{"compound": "Ti4MoAl3", "space_group": "#8", "system": "(100)-plane biaxial strain: -2%", "method": "r²SCAN", "longest Ti bond length in the first coordination shell [angstrom]": 3.052, "ε⊥ (normal to the (100) plane) [%]": 2.095}
{"compound": "ordered AlAs0.5Sb0.5", "space_group": "#156", "method": "PBE+D3", "remark": "without LO-TO splitting", "highest Γ-point phonon frequency [cm-1]": 352}
{"compound": "scandium(III) telluride", "system": "2D sheet, uniaxial strain of -2% parallel to the shortest primitive vector", "method": "HSE", "calculated min. direct gap [eV]": 1.823}
{"compound": "Zr2Pt3Se10", "space_group": "P-3m1", "method": "GGA-PBE", "density of electronic states g(E) within roughly 0.4 eV on either side of the Fermi level [states/eV per atom]": 0.193}